S5 Sc2 Zn2 (space group P-3m1, #164); PBE+D3(BJ); hole conductivity effective mass (directional harmonic mean) 1.037 m_0; G_Hill 31.29 GPa; Young's modulus E in the Hill approximation 79.15 GPa; C11 135.3 GPa; C12 41.14 GPa
LiScZr2O6 (space group C2/m); LDA; hole conductivity effective mass (directional harmonic mean) 1.377 m_0